Formula  Symmetry  Functional  Result
Ag3Al5  Pmmm  r²SCAN  D_calc 5.758 g/cc; mean distance to the closest neighbouring atom 2.843 Å; cell length a 3.992 Å; lattice parameter b 4.049 Å; unit-cell parameter c 8.179 Å; avg. NN distance at the Al site (12 neighbors) 2.859 Å
C6H10Cl4N4Pd  P-1  HSE06+D3  D_calc 2.005 g/cc; mean distance to the closest neighbouring atom 1.273 Å; cell length a 7.110 Å; lattice parameter b 7.140 Å; unit-cell parameter c 7.229 Å; avg. NN distance at the Pd site (4 neighbors) 2.304 Å
tetragonal Au1 Ru1 Ta4  P4/mmm  r²SCAN  D_calc 16.34 g/cc; mean distance to the closest neighbouring atom 2.823 Å; cell length a 2.951 Å; unit-cell parameter c 11.93 Å; d_avg (Ta site to first-shell neighbours) 2.949 Å
Ba3Bi2S7  I4/mmm  r²SCAN  D_calc 4.980 g/cc; mean distance to the closest neighbouring atom 2.768 Å; cell length a 5.200 Å; unit-cell parameter c 26.00 Å; d_avg (S site to first-shell neighbours) 2.627 Å